Calculated properties

With PW6B95-D3(BJ)//ωB97X-D3(BJ), we obtain for the gas-phase abstraction Pt(MeCp)(CH3)3 + CH3 → Pt(MeCp)(CH2)(CH3)2 + CH4 (remark: the same calculation in ωB97M-V missed its lab check on transition metals' reaction enthalpies) an enthalpy change from reactants to products at 298 K of -25.9 kJ/mol. With CCSD(T)//PBE0-D3(BJ), we obtain for the gas-phase reaction AlH2(CH3CH(CH3)O) → AlH2(CH3CHO) + CH3 (remark: not checked against measurements) a molar enthalpy of reaction at 298 K of 359.3 kJ/mol. With PBE0-D3(BJ)//ωB97X-D3(BJ), we obtain for the gas-phase ligand exchange MoH2Cp2 + AlCl3 → MoH2CpCl + AlCpCl2 (remark: not checked against measurements) an enthalpy change from reactants to products at 298 K of 173.4 kJ/mol. With ωB97M(2)//PBE0-D3(BJ), we obtain for the gas-phase reaction WOCl3 → WCl3 + O (remark: not checked against measurements) a molar enthalpy of reaction at 298 K of 691.4 kJ/mol.